Simulation summary

Crystal & Symmetry & System & Method & Remark & Result \\
\hline
O interstitial near the interfaces of Hf$_{0.5}$Zr$_{0.5}$O$_{2}$ on SiO$_{2}$ on Si(001) & - & 1.5 Å into the amorphous SiO2 from interface 2, the first interface of SiO2 with Hf0.5Zr0.5O2, bonded to 1 O + 1 Si at charge 0, bonded to 2 Si at charge -2 & TASK & one site in one model; the defect moves or rebonds away from this site; not converged with the cell's size; its depth differs with its charge; the same calculation in HSE06 missed its lab check & effective correlation energy U (charge -1) -1.34 eV \\
gas-phase dissociation CoCp(NMe3) → Co(NMe3) + Cp & - & - & r2SCAN-D4//ωB97X-D3(BJ) & not checked against measurements & bond dissociation energy at 0 K 3.54 eV \\
otherwise hydrogen-terminated diamond(111) & - & reaction NH3(g) → NH2* + H* (dissociative adsorption) at two neighbouring top atoms (bare C and bare C), 0.88 nm² cell & transition-state theory on RPBE//r2SCAN+rVV10 & r2SCAN+rVV10 missed its lab check on barriers; a spin crossing wasn't calculated; a structure isn't fully relaxed; its electronic state is in doubt & log10 of the rate of crossing the barrier in s⁻¹ (from the gas at 1 Torr, per free site, 700 °C) 0.6; log10 of the rate of crossing the barrier in s⁻¹ (from the gas at 1 Torr, per free site, 900 °C) 1.2; log10 of the rate of crossing the barrier in s⁻¹ (from the gas at 1 Torr, per free site, 1100 °C) 1.7 \\
single Cu adatom on the Al(111) surface whose outermost layer is one-quarter Ga & - & - & transition-state theory on r2SCAN+rVV10 & not checked against measurements; the adatom is metastable, as it's lower once it enters or rearranges the surface; the added element's arrangement is assumed & rate per path of hopping in the easiest direction (25 °C) 5.1e+10 s⁻¹; rate per path of hopping in the easiest direction (100 °C) 1.1e+11 s⁻¹ \\
the gas-phase ion-pair formation e⁻ + NbCl5(NCMe) → NbCl5⁻ + MeCN⁺ + e⁻ & - & NCMe: acetonitrile & PBE0-D3(BJ)//ωB97X-D3(BJ) & not checked against measurements & thermochemical threshold energy at 0 K 9.37 eV \\
monoclinic ZrO2 & P21/c & Tc on Zr's site, net spin 1 μB at charge -2 and 2 μB at charge -3 & HSE06 & the spin is unsure; a lower electronic state was found; one charge is never the lowest (negative U); the host also self-traps holes; such energies were too low in their lab check & vertical emission energy if radiative (hole capture at charge -3) 3.21 eV \\
non-crystalline As$_{2}$Se$_{3}$ & - & reaction As-As + HCl → As-Cl + H-As of one molecule with one As-As bond, at one 2.5 Å bond picked as typical, with the attacked As bonded to 2 Se and 1 As, and the leaving As to 2 Se and 1 As at angles of 89° and 101° to the bond, with the molecule beside it, before it reacts & r2SCAN+rVV10 & a learned potential made the glass & Bader charge of the attacked As 0.30 e; Bader charge of the leaving As 0.37 e; Bader charge of the molecule's Cl -0.43 e; Bader charge of the transferred H 0.32 e \\
a-InGaZnO (In:Ga:Zn = 2:1:2) & - & O atom (bonded to 2 In and 1 Zn; 3.92 Å from the defect) at an O vacancy with one H 2.2 Å away (charge -1; as H on metal; the missing O was bonded to 1 In and 3 Zn; the metals nearest to the vacant site are Zn at 1.5 Å, In at 1.9 Å, Zn at 2.4 Å, Zn at 2.5 Å and Zn at 3.7 Å) & r2SCAN & such values missed their lab check; a learned potential made the glass; metals trap two of the electrons, and in HSE06 such forms are almost never as stable as charge +1 & quadrupole coupling C_Q of ¹⁷O 6.31 MHz; field-gradient asymmetry η 0.62 \\